DFT results

rhombohedral AlCrO$_3$ (aluminum chromium oxide) (space group R3c), temperature: 600, mass of: Al, mass: 52.0 by Boltzmann equation in r2SCAN+U, with Al's mass set to 52 -> mean phonon Γ/ω at 600 K (r2SCAN+U BTE, atomic mass of one species altered) 1.86 %, interband tunnelling share of the lattice thermal conductivity at 600 K (Boltzmann equation, r²SCAN+U, modified mass for one element) 4.45 %, τ$_{4ph}$⁻¹/τ$_{tot}$⁻¹ of heat-carrying modes (600 K, BTE, r²SCAN+U, modified mass for one element) 5.8 %, phonon MFP at 50% κ$_L$ accumulation at 600 K from the r2SCAN+U BTE with the atomic mass of one element modified 29.0 nm